Simulation summary

Task: estimate the r²SCAN result for carbon on Si sites in the tetragonal MoSi₂(110) / N-terminated TiN(111) coincidence interface (one solute atom per 0.71 nm², matched at 4:9 surface cells, rotated by 0.1°, TiN strained by 0.9% and 0.6%) (remark: this method missed its lab check; an idealized interface, with no sites tried inside the TiN; the fracture surfaces are metastable).
Answer: Rice-Wang change in work of separation per solute atom, solute on the TiN fracture surface (negative if embrittling) 0.25 eV and ΔW_sep (solute on the TiN fracture surface) 0.06 J/m2

Task: estimate the GGA-PBEsol result for F at the Ru(0001)/Si-terminated 3C-SiC(111) coincidence interface (one solute atom per 0.76 nm², matched at 4:3 surface cells, rotated by 30°, SiC strained by 1.4% and 1.4%) (remark: the same calculation in r2SCAN missed its lab check; an idealized interface, with no sites tried inside the SiC).
Answer: Rice-Wang ΔW_sep per solute, solute retained on the cleaved Ru surface (< 0 embrittling) -2.44 eV

Task: estimate the GGA-PBEsol result for Mo-site Al at the commensurate MoSi₂(110)/TaN(0001) heterointerface, with tetragonal MoSi₂ and Ta-terminated TaN of WC type (one solute atom per 0.71 nm², matched at 4:9 surface cells, rotated by 0.1°, TaN strained by 2.8% and 2.5%) (remark: the same calculation in r2SCAN missed its lab check; an idealized interface, with no sites tried inside the TaN; the conductor would break within itself first).
Answer: Rice-Wang change in work of separation per solute atom, solute on the MoSi₂ fracture surface (negative if embrittling) -1.07 eV

Task: estimate the GGA-PBEsol result for interfacial W at coincident Ir(111)/TiN(001) (one solute atom per 1.02 nm², matched at 16:11 surface cells, rotated by 4.3°, TiN strained by 3.6% and 0.3%) (remark: the same calculation in r2SCAN missed its lab check; an idealized interface, with no sites tried inside the TiN).
Answer: Rice-Wang change in work of separation per solute atom, solute on the TiN fracture surface (negative if embrittling) 6.66 eV